First-principles data

* zinc-blende InP, Li interstitial, charge +1: PBEsol Li–P interatomic distance (4 closest P neighbours) 2.55 Å, spring constant along the Li–P axis for each of the 4 nearest P atoms 1.1 eV/Å², Li–In interatomic distance (6 closest In neighbours) 3.04 Å, spring constant along the Li–In axis for each of the 6 nearest In atoms 0.9 eV/Å²